At the DFT-r2SCAN level, an O atom (bonded to 2 In and 2 Ga; 2.35 Å from the defect) at interstitial H (charge +1; as a hydroxyl; nearest metals Ga at 2.4 Å, Zn at 2.4 Å, Zn at 2.5 Å, Zn at 2.8 Å and Ga at 2.9 Å) in amorphous InGaZnO4 (remark: not checked against measurements; a learned potential made the glass; without the cell's charged background, about 0.2 eV higher per unit of positive charge; with the core hole its sign may differ) shows a ΔEB(O 1s, initial state) with respect to the pristine-film O average of -0.20 eV and an O 1s binding energy shift without final-state effects, relative to the same atom in the absence of the defect of -0.03 eV.